First-principles data

Calculations on RbTlCu₂H₄ (F4̄3m) (on the lattice of RbKCu2H4) with PBEsol yield an electron band mass of 0.39 mₑ.